Simulation summary

According to a collision-limit estimate on PBE0-D3(BJ), the gas-phase reaction PMe2(SiH3) → PMe2 + SiH3 (remark: not checked against measurements) has a log10 of an upper bound on the high-pressure rate constant in s⁻¹ at 200 °C of -12.3, a log10 of an upper bound on the high-pressure rate constant in s⁻¹ at 300 °C of -7.0 and a log10 of an upper bound on the high-pressure rate constant in s⁻¹ at 400 °C of -3.3. According to RPBE//rev-vdW-DF2, Mo(CO)3 on the (111) surface of molybdenum (remark: the same calculation in rev-vdW-DF2 missed its lab check) has an E_f (vs. Mo(s), CH4(g), H2O(g), H2(g)) of 3.57 eV. According to B2GP-PLYP-D3(BJ)//ωB97X-D3(BJ), dissociative electron ionisation of an isolated PBr molecule into P⁺, neutral Br and 2 outgoing electrons (remark: not checked against measurements) has a thermochemical threshold at 0 K of 13.04 eV. At the r2SCAN meta-GGA level, the Li-Al pair (Li(Zn)–Al(Zn)) in InGaZnO4 (P2/m, monoclinic) (net charge 0, row-wise ordering of Ga and Zn atoms) (remark: such values missed their lab check) shows an O 1s ΔBE (initial state, defective minus perfect crystal, 2-atom average at 4.2 Å from the defect center) of 0.22 eV.